{"formula": "Al3PSb2", "sg": "I-4m2", "case": "-1% biaxial strain in the (110) plane", "xc": "PET-OMAD-S+D3(BJ) (machine-learned potential)", "elastic strain energy [meV atom⁻¹]": 1.377, "mean in-plane stress (negative in compression) [GPa]": -0.878}